r²SCAN+U gives Mn3Sr4O10 (Cmce) a highest magnetic moment on any atom of 2.53 Bohr magnetons, a magnetization of 0.00 T and a ferromagnetic stabilization energy relative to the lowest competing magnetic order of -23 meV per magnetic atom. r2SCAN meta-GGA gives NbSr2O4 (I4/mmm) a highest magnetic moment on any atom of 0.31 Bohr magnetons, a magnetization of 0.00 T, an abs(P(EF)) of 0.00 % and a ferromagnetic stabilization energy relative to the lowest competing magnetic order of -7.6 meV per magnetic atom.